crystal & space group & system & theory & result \\
\hline
Fe$_2$Co$_3$Pt & P-3m1 & [0001] axis strained uniaxially by +2.4% & DFT-PBEsol & unit cell dimension a 3.986 Å; lattice parameter c 5.131 Å; mass per unit volume 11.37 g cm⁻³; average nearest-neighbor distance ⟨d$_{NN}$⟩ 2.410 Å; minimum first-shell distance around Co 2.351 Å; longest center-to-vertex distance in the Co coordination polyhedron 2.731 Å \\
NiGe & P6$_3$/mmc & - & DFT-r2SCAN & unit cell dimension a 3.604 Å; lattice parameter c 4.888 Å; mass per unit volume 7.934 g cm⁻³; average nearest-neighbor distance ⟨d$_{NN}$⟩ 2.413 Å \\
Cu2CdHfSe4 & I-42m & -1% uniaxial strain along [001] & DFT-HSE06 & unit cell dimension a 5.903 Å; lattice parameter c 11.34 Å; mass per unit volume 6.169 g cm⁻³; average nearest-neighbor distance ⟨d$_{NN}$⟩ 2.494 Å; minimum first-shell distance around Se 2.463 Å; longest center-to-vertex distance in the Se coordination polyhedron 2.657 Å \\
Sr$_2$LaFe$_3$O$_9$ & P-3m1 & +0.5% biaxial strain parallel to (0001) & DFT-r2SCAN & unit cell dimension a 5.476 Å; lattice parameter c 6.650 Å; mass per unit volume 6.016 g cm⁻³; average nearest-neighbor distance ⟨d$_{NN}$⟩ 2.086 Å; minimum first-shell distance around Fe 1.924 Å; longest center-to-vertex distance in the Fe coordination polyhedron 1.936 Å \\